First-principles data

## Lu (P63/mmc), +1% uniaxial strain along [0001]
PBEsol results
avg. transverse strain ε<sub>T</sub>: -0.165 %

## B<sub>2</sub>AsSb (R3m), -0.75% [0001] uniaxial strain
PBEsol results
avg. transverse strain ε<sub>T</sub>: 0.097 %

## α-LiAlO<sub>2</sub>, -4.5% [0001] uniaxial strain
PBEsol results
avg. transverse strain ε<sub>T</sub>: 0.386 %

## wurtzite ZnTe, +0.8% [0001] uniaxial strain
PBEsol results
avg. transverse strain ε<sub>T</sub>: -0.176 %